DFT results

Formula; System; Theory; Remark; Shortest bond length Hf-O [Å]; Longest bond length Hf-O [Å]; Bond length Hf-Cl (to the adsorbate) [Å]
amorphous HfO2 with 6.7 OH groups/nm²; "surface Hf atom (bonded to 6 O, and to Cl of the adsorbate; 3.3 Å below the adsorbate-free surface's top heavy atom) beside intact adsorbed BCl3, surface coverage 0.84 nm⁻²"; r2SCAN+rVV10; "one small patch, and a learned potential made the glass; a bond of the surface opens"; 1.99; 2.35; 2.83